Compound; Case; Method; Remark; ΔEB(Si 2p) w.r.t. perfect bulk (initial-state approx., 1 atom, 3.3 Å from defect center) [eV]; Initial-state O 1s core-level binding-energy shift relative to the perfect crystal (single atom 3.4 Å from the defect center, lower value of the 2 inequivalent sites at that distance) [eV]; Average initial-state O 1s core-level shift (CLS, binding-energy scale) from pristine bulk for 2 atoms in the shell 3.4 Å from the defect center, higher in value of the shell's 2 environments [eV]; ΔEB(Si 2p) w.r.t. perfect bulk (initial-state approx., 1 atom, 3.4 Å from defect center) [eV]; ΔEB(O 1s) w.r.t. perfect bulk (initial-state approx., 1 atom, 3.8 Å from defect center) [eV]; ΔEB(O 1s) w.r.t. perfect bulk (initial-state approx., 1 atom, 4.8 Å from defect center) [eV]
hafnon (hafnium silicate); phosphorus on the silicon site complexed with an oxygen-site vacancy (P_Si–V_O), charge state -3; DFT-r2SCAN; such values missed their lab check; -0.84; -1.06; -0.93; -0.73; -0.85; -1.15